Computed values

When SrLaSi4 in P2/c is calculated with PBEsol (remark: doubtful: it includes the strain energy of another functional's geometry), the formation energy referenced to the I41/amd phases of SrSi2 and LaSi2 is 2.929 meV atom⁻¹.